{"compound": "Hf₀.₅Zr₀.₅O₂ (polar orthorhombic, No. 29) doped with Al and P on 3.12% and 3.12% of the cation sites respectively", "system": "fully relaxed at zero stress, one Hf₁₅Zr₁₅AlPO₆₄ special quasirandom structure, uniform switching path that exchanges the polar and spacer layers", "method": "r2SCAN meta-GGA", "remark": "not checked against measurements", "E_reversed − E_initial (dopants fixed in place) [meV per formula unit]": -14.7, "spontaneous polarization Ps (half the switched charge along c) [μC/cm2]": 41.5}
{"compound": "Hf₀.₅Zr₀.₅O₂:S in the polar Pca21 orthorhombic phase, 1.56% anion-site substitution", "system": "fully relaxed at zero stress, one Hf₁₆Zr₁₆O₆₃S special quasirandom structure, uniform switching path that exchanges the polar and spacer layers", "method": "r2SCAN meta-GGA", "remark": "not checked against measurements", "E_reversed − E_initial (dopants fixed in place) [meV per formula unit]": 20.9, "spontaneous polarization Ps (half the switched charge along c) [μC/cm2]": 50.8}
{"compound": "polar orthorhombic (Pca21) HfO2 with La on 3.12% of the cation sites, Y on 3.12% of the cation sites and compensating vacancies on 1.56% of the O sites", "system": "stress-free, one quasi-random Hf30LaYO63 cell, uniform polarization reversal with the polar and spacer layers swapping roles", "method": "DFT-LDA", "remark": "not checked against measurements", "E_reversed − E_initial (dopants fixed in place) [meV per formula unit]": 20.9, "spontaneous polarization Ps (half the switched charge along c) [μC/cm2]": 51.2}
{"compound": "ZrO₂ (polar orthorhombic, No. 29) doped with Ca and Nb on 3.12% and 6.25% of the cation sites respectively", "system": "fully relaxed at zero stress, one Zr₂₉Nb₂CaO₆₄ special quasirandom structure, uniform switching path that exchanges the polar and spacer layers", "method": "DFT (PBEsol)", "remark": "not checked against measurements", "E_reversed − E_initial (dopants fixed in place) [meV per formula unit]": -0.3, "spontaneous polarization Ps (half the switched charge along c) [μC/cm2]": 54.6}